compound & space group & functional & orientation-averaged CLTE at 300 K calculated with r²SCAN+U [10⁻⁶/K] & mean α$_L$ (r²SCAN+U, 300–1000 K) [10⁻⁶/K] & Grüneisen γ (r²SCAN+U, 300 K) & r2SCAN+U thermal pressure coefficient at 300 K [MPa/K] & experimental value \\
\hline
spinel Ni$_2$GeO$_4$ & - & r2SCAN+U+rVV10, quasi-harmonic to first order & 5.7 & 7.2 & 1.15 & 3.55 & - \\
MnZrO$_3$ & #161 & r2SCAN+U, quasi-harmonic to first order & 6.9 & 8.1 & 1.31 & 3.56 & - \\
spinel MnFe$_2$O$_4$ & #227 & r2SCAN+U+rVV10, quasi-harmonic to first order & 6.0 & 7.4 & 1.05 & 3.07 & linear thermal expansion coefficient 12.5 10⁻⁶/K (spinel, listed for 800 °C) \\